First-principles data

[r²SCAN] lanthanum scandate (space group P63/mmc): Sc–O nearest-neighbor distance = 2.02 Å, La–O nearest-neighbor distance = 2.41 Å
[r²SCAN] Ni2 Pd1 Ti2 (space group P4/mbm): Ti–Ni nearest-neighbor distance = 2.43 Å, Ni–Pd nearest-neighbor distance = 2.68 Å
[r²SCAN] Cs4 O13 U2 V2 (space group Pmmn): V–O nearest-neighbor distance = 1.64 Å, U–O nearest-neighbor distance = 1.85 Å, Cs–O nearest-neighbor distance = 3.10 Å
[r²SCAN] Ca1 Ge2 Pd1 Zn1 (space group I-4m2): Ge–Ge nearest-neighbor distance = 2.46 Å, Pd–Ge nearest-neighbor distance = 2.53 Å, Zn–Ge nearest-neighbor distance = 2.53 Å, Ca–Ge nearest-neighbor distance = 3.20 Å
[r²SCAN] Al1 Au6 Sr2 (space group Fm-3m): Au–Al nearest-neighbor distance = 2.56 Å, Sr–Au nearest-neighbor distance = 3.29 Å
[r²SCAN] Fe3 V5 (space group P4/mmm): V–Fe nearest-neighbor distance = 2.54 Å
[r²SCAN] Ir1 Si2 Zr2 (space group C2/m): Ir–Si nearest-neighbor distance = 2.37 Å, Zr–Si nearest-neighbor distance = 2.71 Å
[r²SCAN] Mg5TaPt6 (space group Cmmm): Mg–Pt nearest-neighbor distance = 2.67 Å, Ta–Pt nearest-neighbor distance = 2.68 Å
[r²SCAN+rVV10] Bi2 Ga1 In2 (space group Ibam): Ga–Ga nearest-neighbor distance = 2.70 Å, In–Ga nearest-neighbor distance = 3.06 Å, Ga–Bi nearest-neighbor distance = 3.30 Å
[r²SCAN] Cr1 Ir2 Mn1 (space group P4/mmm): Cr–Ir nearest-neighbor distance = 2.66 Å, Mn–Ir nearest-neighbor distance = 2.66 Å
[r²SCAN] Al4 Au3 Ga1 Sr2 (space group P-4m2): Au–Al nearest-neighbor distance = 2.57 Å, Ga–Al nearest-neighbor distance = 2.64 Å, Sr–Al nearest-neighbor distance = 3.37 Å
[r²SCAN] Fe2 Ge3 Tm3 (space group Cmcm): Fe–Ge nearest-neighbor distance = 2.40 Å, Tm–Ge nearest-neighbor distance = 2.87 Å
[r²SCAN+rVV10] Li2 Pa1 Rb2 Te4 (space group C2/m): Li–Te nearest-neighbor distance = 2.75 Å, Pa–Te nearest-neighbor distance = 3.09 Å, Rb–Te nearest-neighbor distance = 3.69 Å
[r²SCAN] BaMg2Ag4Zn (space group R-3m): Ag–Zn nearest-neighbor distance = 2.58 Å, Mg–Ag nearest-neighbor distance = 2.78 Å, Ba–Ag nearest-neighbor distance = 3.52 Å
[r²SCAN] Au5 Sb1 Si1 (space group P4/mmm): Au–Si nearest-neighbor distance = 2.59 Å, Au–Au nearest-neighbor distance = 2.83 Å, Au–Sb nearest-neighbor distance = 3.01 Å
[r²SCAN] Ag1 Au2 Ga2 Sr1 (space group P-3m1): Au–Ga nearest-neighbor distance = 2.58 Å, Ag–Ga nearest-neighbor distance = 2.93 Å, Sr–Au nearest-neighbor distance = 3.41 Å